1. amorphous phase of InGaZnO4 (270 K/ps quench), O atom (neighbours Zn at 2.09 Å (which has 4 O), In at 2.11 Å (5 O), In at 2.19 Å (6 O), In at 2.22 Å (5 O); 2.65 Å from the defect) at an O vacancy (charge 0; the missing O was bonded to 2 In and 1 Ga; nearest metals Ga at 1.7 Å, In at 2.0 Å, In at 2.5 Å, Zn at 2.9 Å and In at 3.0 Å): r²SCAN ΔSCF (remark: not checked against measurements; a learned potential made the glass) EB(O 1s) − ⟨EB(O 1s, defect-free film)⟩ 0.14 eV